Computed values

compound & space group & functional & formation energy from the elements [eV per atom] & experiment \\
\hline
Tl2ThTe3 & C2/m & r²SCAN+rVV10 & -0.9 & - \\
Al$_{5}$Co$_{2}$ & P6$_{3}$/mmc & GGA-PBEsol & -0.5 & formation enthalpy = -70 kcal/mol, or -0.434 eV/atom (298 K) \\